First-principles data

compound & space group & system & theory & remark & result \\
\hline
orthorhombic Hf1 O6 Pb1 Sr2 & Pmm2, No. 25 & - & DFT (r2SCAN) & doubtful & mh* (harmonic average over directions) 0.785 mₑ \\
molybdenum diselenide & - & 2D slab, in the MoS₂ lattice & DFT-PBEsol & - & ionization energy 5.20 eV \\